First-principles data

With AM05, we obtain for the β-TaNO (010) surface (space group P2₁/c, No. 14) (slab thickness = 10.1 Å) (remark: doubtful: it includes the strain energy of another functional's geometry) a γ_surf of 3.16 J/m2. With GGA-PBEsol, we obtain for an atomically thin sheet of TaSn₃Se₈ (space group P2/m, No. 10) (thickness of 2 layers) a calculated bandgap energy of 0.00 eV. With GGA-PBE, we obtain for the L12 AuCu₃ (111) surface (space group Pm-3m, No. 221) (slab thickness = 6.4 Å) a vacuum work function of 4.57 eV. Calculations on HfZrTa2Nb2N6 (space group Cm) with r²SCAN (remark: doubtful: it includes the strain energy of another functional's geometry) yield a mixing energy relative to HfTaNbN₃ and ZrTaNbN₃ in the Cm structure of -0.848 meV/atom. Calculations on a Te-for-P substitution (site 4 of 6) in Al₄P₃As (space group R3m, No. 160) (Te doping level: 16.7%) with GGA-PBEsol (remark: doubtful) yield a net magnetic moment of the simulation cell (spin only) of 0.462 μB and a maximum atom-resolved spin moment of 0.037 μB. With GGA-PBEsol, we obtain for Zr3TiGe4Si4 (space group C222) a N(E) within ~0.4 eV of E_F of 0.340 states/eV per atom and a mixing energy relative to TiGeSi and ZrGeSi in the F222 structure of 14.20 meV/atom. With r²SCAN, we obtain for I substituting for S in NbPbS2 (space group P63/mmc) (1 in 16) a substitutional energy of 1.50 eV. Calculations on a Si-for-Ga substitution in GaIn₃O₆ (space group R3, No. 146) (sublattice concentration 1/4) with PET-OMAD-S (machine-learned potential) yield a substitutional energy of -1.66 eV. With GGA-PBEsol, we obtain for a thin film exposing the (110) face of TiTaSi₄ (slab thickness of about 8 Å, indexed in the ordered cell, Si atoms nearest the surface replaced with Al) a vacuum work function of 4.34 eV. Calculations on the Al₂AsP (010) surface (space group Pmc2₁, No. 26) (slab thickness = 13.6 Å) with PBE+D3(BJ) yield a valence band maximum below the vacuum level of 5.25 eV. With r2SCANh, we obtain for ZrTiPd₂Sn₂ (space group P-4m2, No. 115) (remark: doubtful: it includes the strain energy of another functional's geometry) a mixing energy relative to TiPdSn and ZrPdSn in the F-43m structure of 13.83 meV/atom. With GGA-PBE, we obtain for the W₃Mo (010) surface (space group P2₁/m, No. 11) (slab thickness = 8.9 Å) (remark: doubtful: it includes the strain energy of another functional's geometry) a γ_surf of 3.15 J/m2. With GGA-PBE, we obtain for the (100) surface of Hf3C2N (space group C2/m) (13.7 Å film) a vacuum work function of 2.76 eV. With r2SCAN+D3(BJ), we obtain for Pt₂TeS₃ (space group P-3m1, No. 164) a ΔH_f of -0.47 eV/atom. With GGA-PBEsol, we obtain for YScAl3N5 (space group Cm) (remark: doubtful: the cell and its end members may not have kept one structure) a mixing energy relative to YSc₄N₅ and YAl₄N₅ in the I4/m structure of 46.83 meV/atom. With PBE+D3(BJ), we obtain for V₂CO₂ (space group I-4m2, No. 119) a cell volume per atom of 11.9 Å3/atom.